First-principles data

[r²SCAN] Ba₂Hf₇O₁₆ (space group R3̄): formation energy per atom = -3.70 eV/atom
[r²SCAN] ThRe₂Si₂ (space group Imma): theoretical band gap = 0.00 eV